compound, symmetry, theory, remark, result
trigonal Pt₂TlS₃, "P3̄m1, no. 164", HSE06+SOC, -, intrinsic carrier density at 900 K 3e+16 cm^-3
orthorhombic Ag₃LiO₂, "Ibam, no. 72", r²SCAN+SOC, "The undoped crystal's own electrons and holes change the coefficient by 10 μV/K or more up to 10¹⁸ per cm³ at 900 K, and the second set's often at heavier doping and lower temperature too. Those values hang on the gap, and on giving electrons and holes the same relaxation time. r2SCAN usually makes a gap too narrow. HSE06 gives these bands a gap of 1.83 eV", intrinsic carrier density at 600 K 5.7e+15 cm^-3; intrinsic carrier density at 900 K 3.5e+17 cm^-3
B20 ruthenium monosilicide, -, HSE06+SOC, -, intrinsic carrier density at 600 K 1.8e+18 cm^-3; intrinsic carrier density at 900 K 2.5e+19 cm^-3
orthorhombic IrSbS, "Pca2₁, no. 29", HSE06+SOC, -, intrinsic carrier density at 900 K 2.4e+15 cm^-3
cubic SnRh, "P2₁3, no. 198", r²SCAN+SOC, "The undoped crystal's own electrons and holes change the coefficient by 10 μV/K or more up to 10²¹ per cm³ at 300 K, up to 10²¹ at 600 K and up to 10²¹ at 900 K, and the second set's often at heavier doping and lower temperature too. Those values hang on the overlap, and on giving electrons and holes the same relaxation time. HSE06 gives these bands no gap", intrinsic carrier density at 300 K 6e+20 cm^-3; intrinsic carrier density at 600 K 7.1e+20 cm^-3; intrinsic carrier density at 900 K 8.9e+20 cm^-3
Na3As, P63/mmc, r²SCAN+SOC, "The undoped crystal's own electrons and holes change the coefficient by 10 μV/K or more up to 10¹⁸ per cm³ at 600 K and up to 10¹⁹ at 900 K, and the second set's often at heavier doping and lower temperature too. Those values, of which some even have their sign reversed, hang on the gap, and on giving electrons and holes the same relaxation time. r2SCAN usually makes a gap too narrow. HSE06 gives these bands a gap of 0.66 eV", intrinsic carrier density at 600 K 6.7e+16 cm^-3; intrinsic carrier density at 900 K 1e+18 cm^-3
rhombohedral Sb₂TeS₂, "R3m, no. 160", HSE06+SOC, -, intrinsic carrier density at 600 K 6.6e+16 cm^-3; intrinsic carrier density at 900 K 1.3e+18 cm^-3
tetragonal SnCaS₂F, "P4/nmm, no. 129", r²SCAN+SOC, "The undoped crystal's own electrons and holes change the coefficient by 10 μV/K or more up to 10²⁰ per cm³ at 300 K, up to 10²¹ at 600 K and up to 10²¹ at 900 K, and the second set's often at heavier doping and lower temperature too. Those values, of which some even have their sign reversed, hang on the overlap, and on giving electrons and holes the same relaxation time. r2SCAN can close a real gap", intrinsic carrier density at 300 K 4.8e+21 cm^-3; intrinsic carrier density at 600 K 4.8e+21 cm^-3; intrinsic carrier density at 900 K 4.8e+21 cm^-3
PrSF, P4/nmm, r²SCAN+SOC, -, intrinsic carrier density at 900 K 3.4e+15 cm^-3
Ca2Sb, I4/mmm, HSE06+SOC, -, intrinsic carrier density at 300 K 1.5e+16 cm^-3; intrinsic carrier density at 600 K 3.2e+18 cm^-3; intrinsic carrier density at 900 K 2.4e+19 cm^-3
monoclinic AsSeS, "P2₁, no. 4", r²SCAN+SOC, "The undoped crystal's own electrons and holes change the coefficient by 10 μV/K or more up to 10¹⁸ per cm³ at 900 K, and the second set's often at heavier doping and lower temperature too. Those values hang on the gap, and on giving electrons and holes the same relaxation time. r2SCAN usually makes a gap too narrow. HSE06 gives these bands a gap of 1.90 eV", intrinsic carrier density at 900 K 7.6e+16 cm^-3
MgCdSi2As4, I-4, HSE06+SOC, -, intrinsic carrier density at 900 K 4.9e+14 cm^-3
rhombohedral Sb₂SiTe₄, "R3̄m, no. 166", r²SCAN+SOC, "The undoped crystal's own electrons and holes change the coefficient by 10 μV/K or more up to 10¹⁸ per cm³ at 300 K, up to 10¹⁹ at 600 K and up to 10²⁰ at 900 K, and the second set's often at heavier doping and lower temperature too. Those values hang on the gap, and on giving electrons and holes the same relaxation time. r2SCAN usually makes a gap too narrow. HSE06 gives these bands a gap of 0.13 eV", intrinsic carrier density at 300 K 1.1e+18 cm^-3; intrinsic carrier density at 600 K 1.3e+19 cm^-3; intrinsic carrier density at 900 K 4.6e+19 cm^-3
SnSiSe4, P-42c, r²SCAN+SOC, "The undoped crystal's own electrons and holes change the coefficient by 10 μV/K or more up to 10¹⁸ per cm³ at 600 K and up to 10¹⁹ at 900 K, and the second set's often at heavier doping and lower temperature too. Those values, of which some even have their sign reversed, hang on the gap, and on giving electrons and holes the same relaxation time. r2SCAN usually makes a gap too narrow. HSE06 gives these bands a gap of 1.21 eV", intrinsic carrier density at 600 K 7.2e+16 cm^-3; intrinsic carrier density at 900 K 1.4e+18 cm^-3
orthorhombic La₂Li₂Si₃, "Cmcm, no. 63", HSE06+SOC, -, intrinsic carrier density at 300 K 1.5e+20 cm^-3; intrinsic carrier density at 600 K 2.3e+20 cm^-3; intrinsic carrier density at 900 K 3.4e+20 cm^-3
alpha-Ta2C, P-3m1, HSE06+SOC, -, intrinsic carrier density at 300 K 5.7e+20 cm^-3; intrinsic carrier density at 600 K 6.4e+20 cm^-3; intrinsic carrier density at 900 K 7.5e+20 cm^-3